Simulation summary

monoclinic YSeO3F (P21/m, monoclinic) by SevenNet-0 (machine-learned potential) → ΔHf -2.4 eV per atom
tetragonal PtNiSi (P4/nmm, tetragonal) by r2SCAN → ΔHf -0.7 eV per atom